Task: estimate the r2SCAN+rVV10 result for BCl3 adsorbed on fluorinated monoclinic ZrO2(001), with 7.5 bridging F per nm² (coverage 0.93 per nm², intact) (remark: partly dissociated, with a bond stretched by over 18%).
Answer: shortest adsorbate–surface Cl–Zr distance 2.59 Å, shortest adsorbate–surface B–O distance 1.45 Å and largest change in B-Cl bond length on adsorption 0.354 Å